conversion of one Mo(C$_6$H$_6$)$_2$(g) with 3 (CH$_3$)$_3$CNH$_2$(g) to Mo(s), releasing 3 CH$_3$CN(g) and 9 C$_2$H$_4$(g) / r2SCAN+rVV10//rev-vdW-DF2 (remark: this method missed its lab check, putting depositions too far uphill) / free energy of reaction, ΔG$_r$, at 400 °C and a partial pressure of 1 bar for each gas -0.03 eV
reaction Ni(Me-amd)2(g) + 5 AlH3(N(CH3)3)(g) → NiAl3(s) + 2 AlH2(Me-amd)(g) + 5 N(CH3)3(g) + 11/2 H2(g), Me-amd: N,N'-dimethylacetamidinate / RPBE//rev-vdW-DF2 (remark: this method missed its lab check, putting depositions too far uphill) / free energy of reaction, ΔG$_r$, at 200 °C and a partial pressure of 1 bar for each gas -8.90 eV / free energy of reaction, ΔG$_r$, at 300 °C and a partial pressure of 1 bar for each gas -9.70 eV / free energy of reaction, ΔG$_r$, at 400 °C and a partial pressure of 1 bar for each gas -10.51 eV
the reaction Mo(PF3)6(g) + 2 SiH3CH3(g) → MoSi2(s) + 6 PF3(g) + 2 H2(g) + 2 CH4(g) / rev-vdW-DF2 (remark: this method missed its lab check, putting depositions too far uphill) / free energy of reaction, ΔG$_r$, at 200 °C and a partial pressure of 1 bar for each gas -4.50 eV / free energy of reaction, ΔG$_r$, at 300 °C and a partial pressure of 1 bar for each gas -5.51 eV / free energy of reaction, ΔG$_r$, at 400 °C and a partial pressure of 1 bar for each gas -6.50 eV
reaction Ni(PF3)4(g) + SiHCl3(g) + H2(g) → NiSi(s) + 4 PF3(g) + 3 HCl(g) / rev-vdW-DF2 (remark: this method missed its lab check, putting depositions too far uphill) / free energy of reaction, ΔG$_r$, at 200 °C and a partial pressure of 1 bar for each gas -0.11 eV / free energy of reaction, ΔG$_r$, at 300 °C and a partial pressure of 1 bar for each gas -0.72 eV / free energy of reaction, ΔG$_r$, at 400 °C and a partial pressure of 1 bar for each gas -1.33 eV